DFT results

formula  symmetry  case  method  remark  effective mass of electrons [m_e]  expt.
monoclinic Ag₂SiS₃  P2₁/c  +3% uniaxial deformation along [010], cell otherwise fixed  DFT-r2SCAN  -  0.26  -
cubic Ca₃GeO₅  P4̄3m  using the Sr₃GeO₅ cell parameters  rSCAN  -  0.40  -
triclinic Ag₄SiGeS₆  P1  uniaxially strained by -1% along [100]  DFT-r2SCAN  -  0.21  -
cubic KTaO₃  Pm3̄m  biaxially strained by +2% in the (110) plane  DFT (LDA)  -  0.39  unstrained KTaO3 (perovskite, Pm-3m): electron mass 0.8 m_e (density-of-states, Seebeck coefficient)
monoclinic CsRbNa₂Cd₂O₄  C2  -  DFT-PBEsol  -  0.30  -
orthorhombic Ta₃N₅  Cmcm  shear strain of +6.75% between the [001] and [010] directions  DFT-r2SCAN  -  0.50  -
monoclinic Rb₂ScSbS₄  P2/m  -  DFT-HSE06  -  0.40  -
C14H12O8S4  P-1  at 1.5 GPa  HSE06+D3(BJ)  doubtful  3.26  -
tetragonal Al₅PSb₄  I4̄  external pressure of 4.5 GPa  DFT-HSE06  doubtful  0.31  -
monoclinic TiSnPtSe₆  Cm  -  rev-vdW-DF2  -  0.82  -
orthorhombic MgZnS₂  Pmc2₁  uniaxially strained by -2.4% along [010]  PBEsol+D3(BJ)  -  0.21  -
tetragonal Mg₂ZnO₃  I4/mmm  biaxially strained by +1% in the (100) plane  DFT (LDA)  -  0.28  -
Ba2Pd2SeS3  C2  -  HLE16  -  0.74  -
orthorhombic BeCd₂SeTe₂  Imm2  -  DFT-r2SCAN  -  0.14  -
AlSnSb  P-3m1  -  DFT-PBEsol  -  0.17  -
SnSi4C5  R3m  -  DFT-PBEsol  -  0.33  -
Al3PAs2  I-4m2  -  DFT-r2SCAN  doubtful  0.32  -
ZnYGaSe2Te2  C2  -  DFT (LDA)  -  0.55  -
monoclinic Na₅AgAs₂S₈  Pm  uniaxially strained by -1.5% along [010]  DFT-PBEsol  doubtful  0.39  -
monoclinic Sn₃Si₂GeN₈  Cm  external pressure of 10 GPa  DFT-HSE06  -  0.32  -
rhombohedral Ge₄Sb₂Se₇  R3̄m  -  r²SCAN+rVV10  -  0.17  -
Ca3MoO6  C2/m  -  DFT (LDA)  -  1.05  -
tetragonal BiOI  P4/nmm  -  HSE06+D3(BJ)  -  0.29  -
monoclinic HfTeSe₄  P2/m  -  DFT (LDA)  -  0.16  -